Computed values

Compound, Space group, System, Theory, Remark, Surface energy per unit area [J m-2]
Fe4AlSi3, R3, (11-23) surface, DFT (r2SCAN), -, 1.97
orthorhombic ScNiSn, #62, "(1 0 1) surface plane, treated as non-magnetic", DFT (r2SCAN), -, 1.23
Th2Zn17-type Sm2Fe15Al2, #166, (01-12) surface plane, DFT (r2SCAN), -, 1.94
half-Heusler lithium zinc phosphide, -, (2 1 0) surface plane, DFT (r2SCAN), -, 0.54
tetragonal Li4Fe3GaO8, #115, (1 0 1) surface plane, r2SCAN+U, -, 0.94
orthorhombic Sr3SnS4, #47, (0 2 1) surface plane, DFT (r2SCAN), -, 0.47
tetragonal Fe3Pt4Al, #123, (1 1 1) surface plane, DFT (r2SCAN), -, 2.02
orthorhombic HfVMo, #74, (2 1 1) surface plane, DFT (r2SCAN), -, 2.61
monoclinic Cu2HgGeTe2Se2, #5, (0 0 1) surface plane, r2SCAN+rVV10, -, 0.49
orthorhombic HgZn2SeS2, #36, (0 1 0) surface plane, r2SCAN+rVV10, -, 0.49
tetragonal Mn2RhPb, #119, (1 0 5) surface plane, DFT-PBEsol, -, 1.30
monoclinic TlAsO2, #9, (0 1 0) surface plane, DFT (r2SCAN), -, 0.14
Bi2O2(SO4), C2/c, (310) surface, r2SCAN+rVV10, -, 0.69
hexagonal ZrNbGa, #194, (21-30) surface plane, DFT (r2SCAN), -, 2.10
orthorhombic V3B4, #71, (1 1 0) surface plane, DFT (r2SCAN), -, 3.23
K3YSb2O6, P-3m1, (0001) surface, DFT (r2SCAN), -, 0.29
tetragonal tribarium silicate, #140, (1 1 2) surface plane, DFT (r2SCAN), -, 0.78
Ti4AlC3, P63/mmc, (10-12) surface, DFT (r2SCAN), -, 2.35
tetragonal ScRu2Si2, #139, (0 0 1) surface plane, DFT (r2SCAN), -, 1.48
orthorhombic strontium pyroniobate, #63, (0 1 0) surface plane, DFT (r2SCAN), -, 0.51
Sr3As4, Fdd2, (111) surface, DFT (r2SCAN), -, 0.55
orthorhombic MgZr3O, #63, (1 3 0) surface plane, DFT (r2SCAN), -, 1.61
monoclinic Zn2Si2As3P, #5, (2 1 0) surface plane, DFT (r2SCAN), -, 0.86
rhombohedral NaIrS2, #166, (0001) surface plane, DFT (r2SCAN), may be polar, 1.17
CaBO2(OH), P21/c, (10-1) surface, DFT (r2SCAN), -, 0.70
orthorhombic Ga3AlN4, #31, (1 1 0) surface plane, DFT (r2SCAN), -, 1.98
monoclinic As2TeSe2, #14, (0 1 0) surface plane, DFT (r2SCAN), -, 0.06
tetragonal Li2BaSiS4, #121, (0 0 1) surface plane, DFT (r2SCAN), -, 0.59
orthorhombic C2ONSF, #29, (2 0 1) surface plane, r2SCAN+D4, -, 0.12
monoclinic Ba3Si4P6, #11, (0 0 1) surface plane, DFT (r2SCAN), -, 0.65
F, Cmce, "(100) surface, another cut", r2SCAN+rVV10, -, 0.13
orthorhombic HfVTc, #74, (0 1 1) surface plane, DFT (r2SCAN), -, 3.00